DFT results

Formula & Symmetry & System & Theory & Remark & Result \\
\hline
LiNb3O8 & C2/c & electrons & r2SCAN + SOC & - & 900 K Seebeck coefficient when doped to 1e+18 carriers per cubic centimeter -740 uV/K; 900 K Seebeck coefficient when doped to 1e+19 carriers per cubic centimeter -542 uV/K; 900 K Seebeck coefficient when doped to 1e+20 carriers per cubic centimeter -344 uV/K; 900 K Seebeck coefficient when doped to 1e+21 carriers per cubic centimeter -150 uV/K \\
In$_2$CuPS$_2$ & I$\bar{4}$m2, no. 119 & p-type conduction & r2SCAN + SOC & The undoped crystal's own electrons and holes change the coefficient by 10 μV/K or more up to 10¹⁸ per cm³ at 300 K, up to 10¹⁹ at 600 K and up to 10²⁰ at 900 K, and the second set's often at heavier doping and lower temperature too. Those values, of which some even have their sign reversed, hang on the gap, and on giving electrons and holes the same relaxation time. r2SCAN usually makes a gap too narrow. HSE06 gives these bands a gap of 0.97 eV & 900 K Seebeck coefficient when doped to 1e+18 carriers per cubic centimeter -110 uV/K; 900 K Seebeck coefficient when doped to 1e+19 carriers per cubic centimeter -56 uV/K; 900 K Seebeck coefficient when doped to 1e+20 carriers per cubic centimeter 286 uV/K; 900 K Seebeck coefficient when doped to 1e+21 carriers per cubic centimeter 179 uV/K \\
zinc gallium selenide & P$\bar{4}$2m, no. 111 & electron carriers & HSE06 + SOC & - & 900 K Seebeck coefficient when doped to 1e+18 carriers per cubic centimeter -440 uV/K; 900 K Seebeck coefficient when doped to 1e+19 carriers per cubic centimeter -254 uV/K; 900 K Seebeck coefficient when doped to 1e+20 carriers per cubic centimeter -135 uV/K \\
PbSb$_2$Te$_4$ & R$\bar{3}$m, no. 166 & p-type conduction & r2SCAN + SOC & The undoped crystal's own electrons and holes change the coefficient by 10 μV/K or more up to 10¹⁸ per cm³ at 300 K, up to 10¹⁹ at 600 K and up to 10²⁰ at 900 K, and the second set's often at heavier doping and lower temperature too. Those values hang on the gap, and on giving electrons and holes the same relaxation time. r2SCAN usually makes a gap too narrow. HSE06 gives these bands a gap of 0.12 eV & 900 K Seebeck coefficient when doped to 1e+18 carriers per cubic centimeter 19 uV/K; 900 K Seebeck coefficient when doped to 1e+19 carriers per cubic centimeter 81 uV/K; 900 K Seebeck coefficient when doped to 1e+20 carriers per cubic centimeter 214 uV/K; 900 K Seebeck coefficient when doped to 1e+21 carriers per cubic centimeter 104 uV/K \\
SbO$_5$As & C2/c, no. 15 & p-type conduction & r2SCAN + SOC & - & 900 K Seebeck coefficient when doped to 1e+18 carriers per cubic centimeter 834 uV/K; 900 K Seebeck coefficient when doped to 1e+19 carriers per cubic centimeter 635 uV/K; 900 K Seebeck coefficient when doped to 1e+20 carriers per cubic centimeter 437 uV/K; 900 K Seebeck coefficient when doped to 1e+21 carriers per cubic centimeter 238 uV/K \\
Cu$_2$ZrP$_2$ & P$\bar{3}$m1, no. 164 & electron carriers & r2SCAN + SOC & The undoped crystal's own electrons and holes change the coefficient by 10 μV/K or more up to 10²¹ per cm³ at 300 K, up to 10²¹ at 600 K and up to 10²¹ at 900 K, and the second set's often at heavier doping and lower temperature too. Those values hang on the overlap, and on giving electrons and holes the same relaxation time. r2SCAN can close a real gap. HSE06 gives these bands no gap & 900 K Seebeck coefficient when doped to 1e+18 carriers per cubic centimeter -3 uV/K; 900 K Seebeck coefficient when doped to 1e+19 carriers per cubic centimeter -3 uV/K; 900 K Seebeck coefficient when doped to 1e+20 carriers per cubic centimeter -4 uV/K; 900 K Seebeck coefficient when doped to 1e+21 carriers per cubic centimeter -12 uV/K \\
cesium tetradecahydrononaborate & P$\bar{1}$, no. 2 & p-type conduction & HSE06 + SOC & The holes are so heavy that they may hop rather than move in bands, which the calculation assumes & 900 K Seebeck coefficient when doped to 1e+18 carriers per cubic centimeter 776 uV/K; 900 K Seebeck coefficient when doped to 1e+19 carriers per cubic centimeter 578 uV/K; 900 K Seebeck coefficient when doped to 1e+20 carriers per cubic centimeter 379 uV/K; 900 K Seebeck coefficient when doped to 1e+21 carriers per cubic centimeter 172 uV/K \\
RhTaGe & Pnma, no. 62 & p-type conduction & HSE06 + SOC & - & 900 K Seebeck coefficient when doped to 1e+18 carriers per cubic centimeter 7 uV/K; 900 K Seebeck coefficient when doped to 1e+19 carriers per cubic centimeter 8 uV/K; 900 K Seebeck coefficient when doped to 1e+20 carriers per cubic centimeter 10 uV/K; 900 K Seebeck coefficient when doped to 1e+21 carriers per cubic centimeter 28 uV/K \\
CaGeF$_6$ & Fm$\bar{3}$m, no. 225 & p-type conduction & r2SCAN + SOC & The holes are so heavy that they may hop rather than move in bands, which the calculation assumes & 900 K Seebeck coefficient when doped to 1e+18 carriers per cubic centimeter 911 uV/K; 900 K Seebeck coefficient when doped to 1e+19 carriers per cubic centimeter 713 uV/K; 900 K Seebeck coefficient when doped to 1e+20 carriers per cubic centimeter 514 uV/K; 900 K Seebeck coefficient when doped to 1e+21 carriers per cubic centimeter 316 uV/K \\
colquiriite-type GaCaLiF$_6$ & - & electron carriers & r2SCAN + SOC & - & 900 K Seebeck coefficient when doped to 1e+18 carriers per cubic centimeter -575 uV/K; 900 K Seebeck coefficient when doped to 1e+19 carriers per cubic centimeter -378 uV/K; 900 K Seebeck coefficient when doped to 1e+20 carriers per cubic centimeter -192 uV/K \\
lanthanum ditelluride & Pma2, no. 28 & p-type conduction & HSE06 + SOC & - & 900 K Seebeck coefficient when doped to 1e+18 carriers per cubic centimeter 94 uV/K; 900 K Seebeck coefficient when doped to 1e+19 carriers per cubic centimeter 97 uV/K; 900 K Seebeck coefficient when doped to 1e+20 carriers per cubic centimeter 114 uV/K; 900 K Seebeck coefficient when doped to 1e+21 carriers per cubic centimeter 38 uV/K \\
kesterite copper zinc germanium sulfide & I$\bar{4}$, no. 82 & electron carriers & r2SCAN + SOC & The undoped crystal's own electrons and holes change the coefficient by 10 μV/K or more up to 10¹⁸ per cm³ at 900 K, and the second set's often at heavier doping and lower temperature too. Those values hang on the gap, and on giving electrons and holes the same relaxation time. r2SCAN usually makes a gap too narrow. HSE06 gives these bands a gap of 1.91 eV & 900 K Seebeck coefficient when doped to 1e+18 carriers per cubic centimeter -555 uV/K; 900 K Seebeck coefficient when doped to 1e+19 carriers per cubic centimeter -382 uV/K; 900 K Seebeck coefficient when doped to 1e+20 carriers per cubic centimeter -215 uV/K; 900 K Seebeck coefficient when doped to 1e+21 carriers per cubic centimeter -93 uV/K \\
CaCuAs & P63/mmc & holes & r2SCAN + SOC & The undoped crystal's own electrons and holes change the coefficient by 10 μV/K or more up to 10¹⁹ per cm³ at 300 K, up to 10¹⁹ at 600 K and up to 10²⁰ at 900 K, and the second set's often at heavier doping and lower temperature too. Those values hang on the gap, and on giving electrons and holes the same relaxation time. r2SCAN usually makes a gap too narrow. HSE06 gives these bands a gap of 0.48 eV & 900 K Seebeck coefficient when doped to 1e+18 carriers per cubic centimeter 48 uV/K; 900 K Seebeck coefficient when doped to 1e+19 carriers per cubic centimeter 59 uV/K; 900 K Seebeck coefficient when doped to 1e+20 carriers per cubic centimeter 109 uV/K \\
trirutile-type magnesium bismuthate & - & p-type conduction & r2SCAN + SOC & The undoped crystal's own electrons and holes change the coefficient by 10 μV/K or more up to 10¹⁹ per cm³ at 300 K, up to 10²⁰ at 600 K and up to 10²⁰ at 900 K, and the second set's often at heavier doping and lower temperature too. Those values, of which some even have their sign reversed, hang on the gap, and on giving electrons and holes the same relaxation time. r2SCAN usually makes a gap too narrow. HSE06 gives these bands a gap of 1.09 eV & 900 K Seebeck coefficient when doped to 1e+18 carriers per cubic centimeter -122 uV/K; 900 K Seebeck coefficient when doped to 1e+19 carriers per cubic centimeter -108 uV/K; 900 K Seebeck coefficient when doped to 1e+20 carriers per cubic centimeter 116 uV/K; 900 K Seebeck coefficient when doped to 1e+21 carriers per cubic centimeter 142 uV/K \\
Nb$_2$ZrZnO$_8$ & P2, no. 3 & electron carriers & r2SCAN + SOC & - & 900 K Seebeck coefficient when doped to 1e+18 carriers per cubic centimeter -841 uV/K; 900 K Seebeck coefficient when doped to 1e+19 carriers per cubic centimeter -643 uV/K; 900 K Seebeck coefficient when doped to 1e+20 carriers per cubic centimeter -445 uV/K; 900 K Seebeck coefficient when doped to 1e+21 carriers per cubic centimeter -250 uV/K \\
Ba(OH)$_2$·3H$_2$O & Pnma, no. 62 & electron carriers & HSE06 + SOC & - & 900 K Seebeck coefficient when doped to 1e+18 carriers per cubic centimeter -537 uV/K; 900 K Seebeck coefficient when doped to 1e+19 carriers per cubic centimeter -341 uV/K; 900 K Seebeck coefficient when doped to 1e+20 carriers per cubic centimeter -159 uV/K \\
SnSr$_4$Se$_5$ & I4, no. 79 & electron carriers & r2SCAN + SOC & - & 900 K Seebeck coefficient when doped to 1e+18 carriers per cubic centimeter -703 uV/K; 900 K Seebeck coefficient when doped to 1e+19 carriers per cubic centimeter -505 uV/K; 900 K Seebeck coefficient when doped to 1e+20 carriers per cubic centimeter -306 uV/K; 900 K Seebeck coefficient when doped to 1e+21 carriers per cubic centimeter -103 uV/K \\
tantalum pentoxide & Pbam, no. 55 & electron carriers & r2SCAN + SOC & - & 900 K Seebeck coefficient when doped to 1e+18 carriers per cubic centimeter -685 uV/K; 900 K Seebeck coefficient when doped to 1e+19 carriers per cubic centimeter -488 uV/K; 900 K Seebeck coefficient when doped to 1e+20 carriers per cubic centimeter -295 uV/K; 900 K Seebeck coefficient when doped to 1e+21 carriers per cubic centimeter -129 uV/K \\
Mg3NF3 & Pm-3m & electrons & HSE06 + SOC & - & 900 K Seebeck coefficient when doped to 1e+18 carriers per cubic centimeter -520 uV/K; 900 K Seebeck coefficient when doped to 1e+19 carriers per cubic centimeter -324 uV/K; 900 K Seebeck coefficient when doped to 1e+20 carriers per cubic centimeter -145 uV/K \\
In2S3 & I41md & holes & HSE06 + SOC & - & 900 K Seebeck coefficient when doped to 1e+18 carriers per cubic centimeter 749 uV/K; 900 K Seebeck coefficient when doped to 1e+19 carriers per cubic centimeter 550 uV/K; 900 K Seebeck coefficient when doped to 1e+20 carriers per cubic centimeter 353 uV/K; 900 K Seebeck coefficient when doped to 1e+21 carriers per cubic centimeter 161 uV/K \\
V$_2$Bi$_4$O$_{11}$ & Cm, no. 8 & p-type conduction & HSE06 + SOC & - & 900 K Seebeck coefficient when doped to 1e+18 carriers per cubic centimeter 721 uV/K; 900 K Seebeck coefficient when doped to 1e+19 carriers per cubic centimeter 523 uV/K; 900 K Seebeck coefficient when doped to 1e+20 carriers per cubic centimeter 325 uV/K; 900 K Seebeck coefficient when doped to 1e+21 carriers per cubic centimeter 136 uV/K \\
barium dititanate & C2/m, no. 12 & p-type conduction & HSE06 + SOC & - & 900 K Seebeck coefficient when doped to 1e+18 carriers per cubic centimeter 746 uV/K; 900 K Seebeck coefficient when doped to 1e+19 carriers per cubic centimeter 547 uV/K; 900 K Seebeck coefficient when doped to 1e+20 carriers per cubic centimeter 349 uV/K; 900 K Seebeck coefficient when doped to 1e+21 carriers per cubic centimeter 154 uV/K \\
monoclinic barium bismuthate & C2/m, no. 12 & p-type conduction & r2SCAN + SOC & The undoped crystal's own electrons and holes change the coefficient by 10 μV/K or more up to 10¹⁸ per cm³ at 300 K, up to 10²⁰ at 600 K and up to 10²⁰ at 900 K, and the second set's often at heavier doping and lower temperature too. Those values, of which some even have their sign reversed, hang on the gap, and on giving electrons and holes the same relaxation time. r2SCAN usually makes a gap too narrow. HSE06 gives these bands a gap of 0.59 eV & 900 K Seebeck coefficient when doped to 1e+18 carriers per cubic centimeter -54 uV/K; 900 K Seebeck coefficient when doped to 1e+19 carriers per cubic centimeter -22 uV/K; 900 K Seebeck coefficient when doped to 1e+20 carriers per cubic centimeter 204 uV/K; 900 K Seebeck coefficient when doped to 1e+21 carriers per cubic centimeter 134 uV/K \\
zircon-type scandium vanadate & - & p-type conduction & HSE06 + SOC & - & 900 K Seebeck coefficient when doped to 1e+18 carriers per cubic centimeter 828 uV/K; 900 K Seebeck coefficient when doped to 1e+19 carriers per cubic centimeter 629 uV/K; 900 K Seebeck coefficient when doped to 1e+20 carriers per cubic centimeter 432 uV/K; 900 K Seebeck coefficient when doped to 1e+21 carriers per cubic centimeter 243 uV/K \\
LaAlH6 & R-3m & holes & HSE06 + SOC & - & 900 K Seebeck coefficient when doped to 1e+18 carriers per cubic centimeter 749 uV/K; 900 K Seebeck coefficient when doped to 1e+19 carriers per cubic centimeter 551 uV/K; 900 K Seebeck coefficient when doped to 1e+20 carriers per cubic centimeter 355 uV/K; 900 K Seebeck coefficient when doped to 1e+21 carriers per cubic centimeter 178 uV/K \\
scheelite-type strontium chromate & - & p-type conduction & HSE06 + SOC & - & 900 K Seebeck coefficient when doped to 1e+18 carriers per cubic centimeter 858 uV/K; 900 K Seebeck coefficient when doped to 1e+19 carriers per cubic centimeter 659 uV/K; 900 K Seebeck coefficient when doped to 1e+20 carriers per cubic centimeter 461 uV/K; 900 K Seebeck coefficient when doped to 1e+21 carriers per cubic centimeter 265 uV/K \\
Zn$_2$OSe & I$\bar{4}$2d, no. 122 & p-type conduction & HSE06 + SOC & - & 900 K Seebeck coefficient when doped to 1e+18 carriers per cubic centimeter 810 uV/K; 900 K Seebeck coefficient when doped to 1e+19 carriers per cubic centimeter 611 uV/K; 900 K Seebeck coefficient when doped to 1e+20 carriers per cubic centimeter 413 uV/K; 900 K Seebeck coefficient when doped to 1e+21 carriers per cubic centimeter 217 uV/K \\
1T-zirconium disulfide & P$\bar{3}$m1, no. 164 & p-type conduction & r2SCAN + SOC & The undoped crystal's own electrons and holes change the coefficient by 10 μV/K or more up to 10¹⁸ per cm³ at 900 K, and the second set's often at heavier doping and lower temperature too. Those values hang on the gap, and on giving electrons and holes the same relaxation time. r2SCAN usually makes a gap too narrow. HSE06 gives these bands a gap of 1.66 eV & 900 K Seebeck coefficient when doped to 1e+18 carriers per cubic centimeter 610 uV/K; 900 K Seebeck coefficient when doped to 1e+19 carriers per cubic centimeter 499 uV/K; 900 K Seebeck coefficient when doped to 1e+20 carriers per cubic centimeter 304 uV/K; 900 K Seebeck coefficient when doped to 1e+21 carriers per cubic centimeter 134 uV/K \\
CuMg2GaSe4 & I-42m & electrons & r2SCAN + SOC & - & 900 K Seebeck coefficient when doped to 1e+18 carriers per cubic centimeter -426 uV/K; 900 K Seebeck coefficient when doped to 1e+19 carriers per cubic centimeter -237 uV/K; 900 K Seebeck coefficient when doped to 1e+20 carriers per cubic centimeter -114 uV/K \\
3C-SiC & F-43m & holes & HSE06 + SOC & - & 900 K Seebeck coefficient when doped to 1e+18 carriers per cubic centimeter 760 uV/K; 900 K Seebeck coefficient when doped to 1e+19 carriers per cubic centimeter 562 uV/K; 900 K Seebeck coefficient when doped to 1e+20 carriers per cubic centimeter 364 uV/K; 900 K Seebeck coefficient when doped to 1e+21 carriers per cubic centimeter 175 uV/K \\
Ga$_3$O$_7$P & R3m, no. 160 & electron carriers & HSE06 + SOC & - & 900 K Seebeck coefficient when doped to 1e+18 carriers per cubic centimeter -506 uV/K; 900 K Seebeck coefficient when doped to 1e+19 carriers per cubic centimeter -310 uV/K; 900 K Seebeck coefficient when doped to 1e+20 carriers per cubic centimeter -134 uV/K \\
BiAgBa$_2$ & Fm$\bar{3}$m, no. 225 & electron carriers & HSE06 + SOC & - & 900 K Seebeck coefficient when doped to 1e+18 carriers per cubic centimeter -25 uV/K; 900 K Seebeck coefficient when doped to 1e+19 carriers per cubic centimeter -64 uV/K; 900 K Seebeck coefficient when doped to 1e+20 carriers per cubic centimeter -182 uV/K; 900 K Seebeck coefficient when doped to 1e+21 carriers per cubic centimeter -70 uV/K \\